crystal; case; functional; remark; Hf 4f7/2 binding energy (referenced to the vacuum level of the adsorbate-free surface, calibrated to one measured line) [eV]
a-HfO₂ (6.7 OH/nm²); "surface Hf atom (bonded to 6 O, and to Cl of the adsorbate; 3.1 Å below the adsorbate-free surface's top heavy atom) beside intact adsorbed SnCl4, at a coverage of 0.84/nm²"; r2SCAN ΔSCF on r2SCAN+rVV10 geometries; "its lab check passed, but had no case like this; one small patch, and a learned potential made the glass; its calibration, in a metal, may not carry over; less sure for a transition metal in a compound"; 21.10